formula & space group & functional & heat of formation [eV/atom] \\
\hline
cubic ordered NiGa0.5Al0.5 & Fm-3m & DFT-r2SCAN & -0.52 \\
tetragonal Nb2FePd9 & P4/mmm & DFT-r2SCAN & -0.32 \\
tetragonal tungsten bronze Sr3Nb5O15 & - & DFT-r2SCAN & -3.10 \\
orthorhombic Hf3Fe2Si3 & Cmcm & DFT-r2SCAN & -0.70 \\